{"formula": "F⁻-induced Ge-H bond rupture in the Ge(SiH3)3-H cluster of SiGe, with NH4⁺, in water", "case": "explicit solvation by 3 extra waters, 1 molar etchant in preassociated form, direct channel, not via an adduct", "xc": "LC-ωPBE-D3(BJ)/SMD//B3LYP-D4", "remark": "this method missed its lab check", "Gibbs energy of the reactant complex relative to the separated reactants (25 °C) [kJ/mol]": 24.6, "Gibbs energy of the transition state relative to the separated reactants (Ge-F forms, Ge-H breaks and H transfer, 25 °C) [kJ/mol]": 160.1, "Gibbs energy of the product complex relative to the separated reactants (25 °C) [kJ/mol]": 70.1}
{"formula": "bare W(110)", "case": "O atom (in OH; bonded to H, and to 2 W of the surface; donating an H bond to O) of reacted BuPO3H2 (split into C4H10O2P (on W) and OH (on W)), coverage 0.67 per nm²", "xc": "r2SCAN ΔSCF on r2SCAN+rVV10 geometries", "remark": "its lab check passed, but had no case like this; other products may be lower", "core-level O 1s binding energy (from the Fermi level, calibrated to one measured line) [eV]": 531.38}